Computed values

Calculations on InCu7O4 in P2/m, No. 10 (uniaxially strained by +1% along [001]) with PBEsol yield a volume of 13.8 Å^3/atom.

Calculations on Ti2N2O in Cmc21 (-3% uniaxial strain along [100]) with r²SCAN yield a calculated electronic band gap of 2.44 eV.

Calculations on ordered In0.5Al0.5P0.5Sb0.5 in Pmm2, No. 25 (uniaxially strained by +2.4% along [001]) with r²SCAN (remark: without LO-TO splitting) yield a top zone-centre optical mode of 361 cm⁻¹.

With vdW-DF-cx, we obtain for ordered Sn0.5Ge0.5O in P4/nmm, No. 129 a volume of 16.1 Å^3/atom.

Calculations on BaPbTi2O6 in Fm-3m, No. 225 with PBE yield an electron band mass of 0.60 m0.

With rigid-ion Morse (force field), we obtain for ordered Ge0.5Si0.5O2 in Cmmm, No. 65 (+0.8% (001) biaxial strain) a strain energy Es of 1.619 meV per atom and a mean biaxial stress (tension positive) of 3.578 GPa.

Calculations on defect chalcopyrite cadmium aluminum sulfide in I-4, No. 82 with WC yield an electron band mass of 0.26 m0.

Calculations on GaVS4 in Cmmm, No. 65 (P = 10 GPa) with RPBE yield a density of states N(E) averaged over approximately EF ± 0.2 eV of 0.385 states/eV per atom.

With LAK, we obtain for In2TeP in R-3m (remark: doubtful: it includes the strain energy of another functional's geometry) a ΔEf of -0.21 eV/atom.

Calculations on ordered Mg0.5Zn0.5In2O4 in F-43m, No. 216 with MACE-MPA-0+D3(BJ) (machine-learned potential) yield a B0 of 137 GPa.

Calculations on pyrite titanium(IV) oxide (P = 8 GPa) with PBE (remark: doubtful) yield a calculated lowest direct band-gap energy E_dir of 1.763 eV. When TiO2 (anatase, I41/amd) at ambient pressure is measured, the smallest direct gap is 3.5 eV.

Calculations on LaSi2TaO8 in I-4m2, No. 119 (P = 7.5 GPa) with PBEsol yield an a-axis length of 6.769 Å, a unit-cell parameter c of 5.933 Å, a D_calc of 6.157 g/cm3, an avg. NN distance rNN of 1.725 Å, a shortest center-to-vertex distance in the Ta coordination polyhedron of 2.102 Å and a maximum distance from Ta to its first-shell neighbors of 2.142 Å.